DFT results

RPBE on rescaled r2SCAN geometries run on elemental ruthenium (P63/mmc, #194), substitutional-interstitial Al-C pair (Al on the Ru site), 96-site supercell, 3.33 Å apart, sharing 3 host neighbours, C beside 6 Ru (remark: not checked against measurements; the interaction reaches far, so further shells and periodic images may matter) finished: binding energy (positive for attraction) = 0.156 eV
DD-PBE0 run on N dopant at the O site of amorphous Ga-Zn-O with cation ratio Ga:Zn = 1:5, at an O site originally bonded to Zn at 1.82 Å, Zn at 2.05 Å, Zn at 2.12 Å, Zn at 2.18 Å (remark: a learned potential made the glass; not checked against measurements, and a related check on crystals missed; a single hole may be bound too weakly; one site in one model) finished: trap depth E_c − E_t (+/0) = 2.09 eV, trap depth E_c − E_t (0/−) = 1.42 eV, trap level E_t − E_v (+/0) = 1.47 eV, trap level E_t − E_v (0/−) = 2.14 eV
ωB97M-V//ωB97X-D3(BJ) run on the gas-phase dissociation ZrF3Cl⁺ → ZrF3⁺ + Cl (remark: not checked against measurements) finished: energy change on dissociation at 0 K = 1.11 eV
HSE06 on r2SCAN geometries run on amorphous In-Zn oxide (In:Zn = 1:3), In atom (bonded to 5 O; to 6 O without the defect; 2.67 Å from the defect) at interstitial H (charge -1; as H on metal; nearest metals Zn at 1.7 Å, Zn at 1.8 Å, In at 2.7 Å, Zn at 2.7 Å and Zn at 2.9 Å) (remark: such values missed their lab check, which had only other elements; a learned potential made the glass; usually not the lowest form at this charge) finished: C_Q(¹¹⁵In) = -285 MHz
r2SCAN+rVV10 run on a-Ta2O5 (4.7 OH/nm²), reaction MoO2Br2 → MoO2Br* + Br*, 1.27 nm² cell (remark: one patch of a glass that a learned potential made; other bonds change too; the saddle may be that of another motion; the slab has a lower form) finished: Bader charge of the reacting Ta atom at the transition state = 2.96 e, Bader charge of the reacting O atom at the transition state = -1.13 e, Bader charge of the reacting Mo atom at the transition state = 2.51 e, Bader charge of the reacting Br atom at the transition state = -0.55 e
binary-encounter-Bethe (BEB) theory on Hartree-Fock orbitals with an ωB97M-V threshold run on gaseous AlMe(NH2), name: amido(methyl)aluminium (remark: not checked against measurements) finished: electron-impact ionization rate constant (Maxwellian EEDF, T_e = 2 eV) = 7.6e-16 m³/s, electron-impact ionization rate constant (Maxwellian EEDF, T_e = 3 eV) = 3.9e-15 m³/s, electron-impact ionization rate constant (Maxwellian EEDF, T_e = 5 eV) = 1.8e-14 m³/s, electron-impact ionization rate constant (Maxwellian EEDF, T_e = 10 eV) = 7.6e-14 m³/s
r2SCAN+rVV10 run on initially bare Al(100), after adsorbing 12.6 Cl per nm², removal of one surface atom as AlCl3(g), 1.27 nm² cell (remark: not checked against measurements; a rebuilt layer, which a real surface needn't reach; an upper bound) finished: ΔE_rem (minimum over sites found, any ligands supplied by the surface) = 1.27 eV
LAK on r2SCAN geometries run on amorphous multicomponent oxide with In, Ga and Zn cations in a mole ratio of 1:3:2, O atom (bonded to 2 Ga and 1 Zn at 1.81 to 2.05 Å), defect-free, quenched sample 2 (remark: such values missed their lab check; a learned potential made the glass; the sign means little, as η is near 1) finished: C_Q (e²qQ/h) of ¹⁷O = 4.08 MHz
transition-state theory with Eckart tunneling on PW6B95-D3(BJ)//ωB97X-D3(BJ) run on the gas-phase protolysis SiH2I2 + HCOOH → SiH2IOCHO + HI (remark: the same calculation in ωB97M-V missed its lab check on rates) finished: log10(k_∞/cm³ molecule⁻¹ s⁻¹) at 100 °C = -24.2, log10(k_∞/cm³ molecule⁻¹ s⁻¹) at 200 °C = -22.1, log10(k_∞/cm³ molecule⁻¹ s⁻¹) at 300 °C = -20.8, log10(k_∞/cm³ molecule⁻¹ s⁻¹) at 400 °C = -19.8
PBE0-D3(BJ)/SMD//B3LYP-D4 with 12 explicit outer waters run on proton dissociation step [GaCl(H2O)5]^2+ <=> [GaCl(OH)(H2O)4]^+ + H^+ in water (remark: the same calculation in ωB97M-V/SMD missed its lab check; the method's mean absolute error on like measurements is 2.2 log units) finished: ionisation constant pKa at 25 °C = 0.7
HSE06 run on alpha-aluminum(III) oxide (R-3c, #167), C-for-O substitution paired with an O monovacancy (CO–VO), charge -1, spin 1/2, about C1 symmetry, nucleus: Al with 5 O at 1.89 to 2.08 Å and 1 C at 1.91 Å, 5.68 Å from the atom with the most spin (remark: the isotropic part lacks core polarization) finished: principal ²⁷Al hyperfine coupling of smallest magnitude = 104 MHz, principal ²⁷Al hyperfine coupling of second-largest magnitude = 104 MHz, principal ²⁷Al hyperfine coupling of largest magnitude = 121 MHz
PBEsol (partly with r2SCAN force constants) + T-matrix and Boltzmann transport run on cubic diamond (carbon), interstitial Zn atom (Zn_i), charge +2, no free-carrier scattering, 1e20 defects/cm³ (remark: the same calculation in r2SCAN missed its lab check on dopants that give free carriers; may not be converged in the phonon mesh; from a small supercell, whose images affect the defect strongly) finished: lattice thermal conductivity κ_L at 300 K with the defect modeled as a massless force-constant perturbation = 393 W/m-K
HSE06 on r2SCAN geometries run on amorphous gallium zinc oxide with an atomic Ga:Zn ratio of 1:2, Zn atom (bonded to 2 O and 2 H; to 4 O without the defect; 1.64 Å from the defect) at an O vacancy holding two H (charge 0; as two H on metals; the missing O was bonded to 1 Ga and 3 Zn; nearest metals Zn at 1.6 Å, Ga at 1.9 Å, Zn at 1.9 Å, Zn at 3.0 Å and Zn at 3.2 Å) (remark: such values missed their lab check; a learned potential made the glass) finished: zinc-67 quadrupolar coupling C_Q = -19.5 MHz
r2SCAN+rVV10 run on O3 on an initially clean (110) surface of NiAl, coverage 1.08 per nm², reacted: split into 3 × O (on Al and Ni), 2 O-O bonds opened (remark: this method missed its lab check; other products may be lower) finished: reaction energy for chemisorption from the gas, with reaction at the surface (negative = exothermic) = -12.00 eV
DD-PBE0 run on N on O's site in amorphous InGaZnO4 of low density (4.75 g/cm³), at an O site originally bonded to Ga at 1.80 Å, Zn at 1.91 Å, Zn at 2.10 Å (remark: a learned potential made the glass; not checked against measurements, and a related check on crystals missed; a single hole may be bound too weakly; one site in one model) finished: U_eff = 1.02 eV
PBEsol run on copper, diffusion of the Co_Cu-V_Cu complex, path: the lowest for long-range travel finished: diffusion energy barrier = 1.11 eV